Simulation summary

1. 2H polytype of MoS2 (P63/mmc) with iodine replacing 6.25% of the sulfur (2.3×10²¹ dopant atoms per cm³), bulk layered crystal, periodic neutral dopants, undoped r2SCAN+rVV10 lattice, site symmetry 3m: r2SCAN+rVV10 (remark: not checked against measurements) interatomic distance from I averaged over its first nearest neighbors (1NN) 2.781 Å, shift of I away from its nominal lattice site 0.39 Å, average bond length of the replaced host atom before doping 2.405 Å